Calculated properties

| formula | space group | theory | splitting of the top two valence bands [eV] |
|---|---|---|---|
| trigonal C6FeN6Pb2 | P-3 | r2SCAN+rVV10 | 0.00 |
| Ca2Al(SO4)2ClF2·4H2O | I4/m | r²SCAN | 0.00 |
| monoclinic BrCl4Pb2Tl | C2/m | r2SCAN+rVV10 | 0.37 |
| orthorhombic C6H4N4O2Zn | P212121 | r2SCAN+rVV10 | 0.00 |
| SrCuInS3 | Cmcm | r²SCAN | 0.00 |
| triclinic C26H46O4 | P-1 | r2SCAN+rVV10 | 0.99 |
| Li2Mg3F8 | Cmce | r²SCAN | 0.00 |
| monoclinic CaMgB6O8(OH)6·3H2O | P2/c | r²SCAN | 0.05 |
| monoclinic F4Rn | P21/c | r2SCAN+rVV10 | 0.75 |
| monoclinic NdPm2Te6Tl3 | C2/m | r2SCAN+rVV10 | 0.90 |
| CsTc3Se4Br2 | P21/c | r2SCAN+rVV10 | 0.00 |
| trigonal Ba3MoO9Y2 | P-3m1 | r²SCAN | 0.02 |
| rhombohedral Er3Li4PrTe8 | R-3m | r2SCAN+rVV10 | 0.00 |
| orthorhombic Ba2GaTe5Y | Cmc21 | r2SCAN+rVV10 | 0.01 |
| triclinic C16H2Br2F10N4 | P-1 | r2SCAN+rVV10 | 0.08 |
| rhombohedral MgO6SnTl2 | R3 | r²SCAN | 0.00 |
| vysotskite (PdS) | P42/m | r²SCAN | 0.00 |
| orthorhombic BiPSr3 | Pnma | r2SCAN+rVV10 | 0.00 |
| zinc-blende AlSb | - | r2SCAN+rVV10 | 0.00 |
| orthorhombic C3H5N | Pnma | r2SCAN+rVV10 | 0.00 |
| triclinic C11H15NO3 | P-1 | r2SCAN+rVV10 | 0.17 |
| monoclinic LaO24Y15 | C2 | r²SCAN | 0.00 |
| trigonal Ge3SeTe2 | P-3m1 | r2SCAN+rVV10 | 1.14 |
| triclinic C6H5NO7PbS | P-1 | r2SCAN+rVV10 | 0.35 |